DFT results

| Formula | Symmetry | System | Theory | Electron band mass [m_e] |
|---|---|---|---|---|
| Mo2SeTe3 | #8 | two-dimensional (2D) nanosheet, 3-layer stack | v2-sregTM | 0.69 |